DFT results

zinc phosphide (Zn2P) in Fm-3m was studied in DFT-LDA, where its lowest zone-center optical phonon frequency (negative if imaginary) equals 125.4 cm-1.
the Y-Hf-Ru-Ag compound YHfRuAg in P4mm was studied in HSE06 hybrid DFT (remark: without LO-TO splitting), where its top zone-centre optical mode equals 188 cm-1.
Hf2SSeTe2 in P3m1 was studied in DFT-LDA, where its near-Fermi-level density of states (DOS, window half-width ≈ 0.2 eV) equals 0.260 states/eV per atom.
Within DFT (PBEsol), Ca2SiGe3O10 in P-1 is found to have a heat of formation of -2.35 eV/atom.